DFT results

crystal  space group  theory  bulk modulus K [GPa]
Ir1 Ru1 Si4 Ti4  C2/m  HISS  208